| Compound | Case | Functional | Remark | Result |
|---|---|---|---|---|
| amorphous Ga-Zn oxide (Ga:Zn = 1:1) | O atom (bonded to 2 Ga and 1 Zn; 2.76 Å from the defect) at interstitial H (charge -1; as H on metal; nearest metals Ga at 1.6 Å, Zn at 1.7 Å, Zn at 2.7 Å, Ga at 2.7 Å and Ga at 3.2 Å) | HSE06 on r²SCAN geometries | such values missed their lab check; a learned potential made the glass; usually not the lowest form at this charge; includes a lasting rearrangement of the glass | quadrupole coupling C_Q of ¹⁷O 5.79 MHz |
| amorphous indium gallium oxide with an atomic In:Ga ratio of 3:1 | O atom (bonded to 3 In at 2.01 to 2.20 Å), undefected host, quenched structure no. 5 | r²SCAN with semicore states | such values missed their lab check; a learned potential made the glass | quadrupole coupling C_Q of ¹⁷O 4.70 MHz |
| amorphous indium gallium oxide with an atomic In:Ga ratio of 2:1 | O atom (bonded to 3 In; 3.96 Å from the defect) at an O vacancy (charge 0; the missing O was bonded to 1 In and 2 Ga; nearest metals Ga at 1.7 Å, Ga at 2.0 Å, In at 2.4 Å, In at 2.9 Å and Ga at 3.7 Å) | HSE06 on r²SCAN geometries | such values missed their lab check; a learned potential made the glass; it may ionize in a larger cell | quadrupole coupling C_Q of ¹⁷O 4.03 MHz |
| amorphous gallium zinc oxide with an atomic Ga:Zn ratio of 2:1 | O atom (bonded to 2 Ga and 1 Zn; to 2 Ga and 2 Zn without the defect; 2.90 Å from the defect) at an O vacancy (charge 0; the missing O was bonded to 2 Ga and 1 Zn; nearest metals Ga at 1.4 Å, Ga at 1.6 Å, Zn at 2.4 Å, Ga at 3.1 Å and Ga at 3.3 Å) | r2SCAN meta-GGA | such values missed their lab check; a learned potential made the glass | quadrupole coupling C_Q of ¹⁷O 4.22 MHz; field-gradient asymmetry η 0.70 |
| amorphous InGaZnO<sub>4</sub> | O atom (bonded to 3 In and 1 Zn; 2.83 Å from the defect) at an O vacancy holding one H (charge -1; as H on metal; the missing O was bonded to 2 In and 2 Zn; nearest metals Zn at 1.8 Å, Zn at 2.0 Å, In at 2.1 Å, In at 2.6 Å and Zn at 3.8 Å) | LAK on r²SCAN geometries | such values missed their lab check; a learned potential made the glass; it may ionize in a larger cell; metals trap two of the electrons, and in HSE06 such forms are almost never as stable as charge +1; the sign means little, as η is near 1 | quadrupole coupling C_Q of ¹⁷O 2.04 MHz |
| amorphous In-Zn oxide (In:Zn = 2:1) | O atom (bonded to 3 In and 1 Zn; 3.50 Å from the defect) at an O vacancy holding two H (charge +2; as one H on metal and a hydroxyl; the missing O was bonded to 1 In and 2 Zn; nearest metals Zn at 1.7 Å, In at 2.1 Å, Zn at 2.5 Å, In at 3.4 Å and In at 3.5 Å) | HSE06 on r²SCAN geometries | such values missed their lab check; a learned potential made the glass | quadrupole coupling C_Q of ¹⁷O 1.43 MHz |
| amorphous In-Ga-Zn oxide (In:Ga:Zn = 1:4:1) | O atom (bonded to 1 In, 2 Ga and 1 Zn; 3.85 Å from the defect) at an O vacancy holding one H (charge +1; as H on metal; the missing O was bonded to 1 In, 1 Ga and 1 Zn; nearest metals Ga at 2.1 Å, Zn at 2.1 Å, In at 2.7 Å, Ga at 2.7 Å and Zn at 3.1 Å) | LAK on r²SCAN geometries | such values missed their lab check; a learned potential made the glass | quadrupole coupling C_Q of ¹⁷O 2.67 MHz |
| amorphous InGaZnO_x (In/Ga/Zn molar ratio 5/1/6) | O atom (bonded to 2 In and 2 Zn at 2.01 to 2.18 Å), undefected host, quenched structure no. 7 | r²SCAN with semicore states | such values missed their lab check; a learned potential made the glass | quadrupole coupling C_Q of ¹⁷O -2.46 MHz |
| amorphous InGaZnO_x (In/Ga/Zn molar ratio 1/2/1) | O atom (bonded to 1 In and 2 Ga at 1.83 to 2.19 Å), undefected host, quenched structure no. 6 | LAK on r²SCAN geometries | such values missed their lab check; a learned potential made the glass | quadrupole coupling C_Q of ¹⁷O 5.41 MHz |
| amorphous gallium zinc oxide with an atomic Ga:Zn ratio of 1:5 | O atom (bonded to 1 Ga and 2 Zn; 2.62 Å from the defect) at an O vacancy holding one H (charge +1; as H on metal; the missing O was bonded to 1 Ga and 3 Zn; nearest metals Zn at 1.9 Å, Ga at 2.0 Å, Zn at 2.0 Å, Zn at 2.4 Å and Zn at 3.1 Å) | LAK on r²SCAN geometries | such values missed their lab check; a learned potential made the glass | quadrupole coupling C_Q of ¹⁷O 4.85 MHz |
| amorphous gallium zinc oxide with an atomic Ga:Zn ratio of 5:1 | O atom (bonded to 3 Ga; 2.92 Å from the defect) at an O vacancy (charge 0; the missing O was bonded to 3 Ga; nearest metals Ga at 1.5 Å, Ga at 1.6 Å, Ga at 2.1 Å, Ga at 3.6 Å and Ga at 3.7 Å) | LAK on r²SCAN geometries | such values missed their lab check; a learned potential made the glass | quadrupole coupling C_Q of ¹⁷O 3.70 MHz |
| amorphous InGaZnO_x (In/Ga/Zn molar ratio 3/2/1) | O atom (bonded to 1 In and 2 Ga at 1.87 to 2.21 Å), undefected host, quenched structure no. 7 | LAK on r²SCAN geometries | such values missed their lab check; a learned potential made the glass | quadrupole coupling C_Q of ¹⁷O 5.30 MHz |
| amorphous InGaZnO_x (In/Ga/Zn molar ratio 1/1/4) | O atom (bonded to 1 Ga and 3 Zn; 3.91 Å from the defect) at interstitial H (charge +1; as a hydroxyl; nearest metals Zn at 2.3 Å, Ga at 2.4 Å, Zn at 2.5 Å, Ga at 2.6 Å and Zn at 3.1 Å) | HSE06 on r²SCAN geometries | such values missed their lab check; a learned potential made the glass; includes a lasting rearrangement of the glass | quadrupole coupling C_Q of ¹⁷O 2.90 MHz |
| amorphous indium gallium oxide with an atomic In:Ga ratio of 1:2 | O atom (bonded to 3 Ga at 1.88 to 1.99 Å), undefected host, quenched structure no. 3 | LAK on r²SCAN geometries | such values missed their lab check; a learned potential made the glass | quadrupole coupling C_Q of ¹⁷O 5.06 MHz |
| amorphous In-Ga-Zn oxide (In:Ga:Zn = 2:3:1) | O atom (bonded to 2 Ga at 1.83 to 1.89 Å), defect-free, quenched sample 7 | LAK on r²SCAN geometries | such values missed their lab check; a learned potential made the glass | quadrupole coupling C_Q of ¹⁷O -4.38 MHz |
| amorphous InGaZnO_x (In/Ga/Zn molar ratio 1/3/2) | O atom (bonded to 3 In and 1 Ga; to 2 In and 1 Ga without the defect; 2.87 Å from the defect) at interstitial H (charge +1; as a hydroxyl; nearest metals Zn at 2.2 Å, Zn at 2.4 Å, In at 2.6 Å, Zn at 2.6 Å and Ga at 2.9 Å) | HSE06 on r²SCAN geometries | such values missed their lab check; a learned potential made the glass | quadrupole coupling C_Q of ¹⁷O -3.39 MHz |